Simulation summary

## bare Cu(111) slab, (cyclopentadienyl)tris(dimethylamido)hafnium adsorbed on a full inhibitor layer of (dimethylamino)dimethyl(octyl)silane (bound by SiMe2(nOct)(NMe2) → SiC12H28N* + ½ H2; 1.3 per nm²), in-plane cell area 1.48 nm²
optB88-vdW//r2SCAN+rVV10 results
remark: not checked against measurements
ΔE_ads for the molecularly adsorbed state (negative = stable): -1.00 eV

## non-crystalline HfO2 with 6.7 surface OH groups per square nanometer, tetrakis(dimethylamido)hafnium adsorbed on a full inhibitor layer of CF3C2H4SH (bound by CF3C2H4SH + OH* → C3H4SF3* + H2O; 3.3 per nm²), in-plane cell area 1.19 nm²
HSE06-D3(BJ)//r2SCAN+rVV10 results
remark: not checked against measurements; one patch of a glass that a learned potential made
ΔE_ads for the molecularly adsorbed state (negative = stable): -0.81 eV

## TiN(111) + 1 ML O (next-layer N sites) + 1/3 ML H (on O), Mo(C6H6)2 adsorbed, in-plane cell area 0.93 nm²
optB88-vdW//r2SCAN+rVV10 results
remark: not checked against measurements; a structure isn't fully relaxed
ΔE_ads for the molecularly adsorbed state (negative = stable): -1.11 eV

## methylated amorphous SiO2 (a model of SiOCH), with 2.8 Si-CH3 and 1.4 OH per nm², carrying the product of O-H* + Ru(EtCp)(NC4H4) → O-Ru(EtCp)* + pyrrole, H2 adsorbed, in-plane cell area 1.45 nm²
rev-vdW-DF2//r2SCAN+rVV10 results
remark: not checked against measurements; one patch of a glass that a learned potential made; the reference surface relaxed to a lower form; the slab may have a lower form
ΔE_ads for the molecularly adsorbed state (negative = stable): -0.47 eV

## bare W(110) slab, dicarbonyl(methylcyclopentadienyl)(nitrosyl)molybdenum adsorbed on a full inhibitor layer of aniline (bound by aniline → C6H6N* + ½ H2; 2.7 per nm²), in-plane cell area 1.48 nm²
rev-vdW-DF2//r2SCAN+rVV10 results
remark: not checked against measurements
ΔE_ads for the molecularly adsorbed state (negative = stable): -0.75 eV

## bare Ru(0001), HfCl4 adsorbed on a full inhibitor layer of butyl(dimethylamino)dimethylsilane (bound by SiMe2(nBu)(NMe2) → SiC8H20N* + ½ H2; 1.9 per nm²), less one molecule per cell,, 1.57 nm² cell
rev-vdW-DF2//r2SCAN+rVV10 results
remark: not checked against measurements
ΔE_ads for the molecularly adsorbed state (negative = stable): -2.83 eV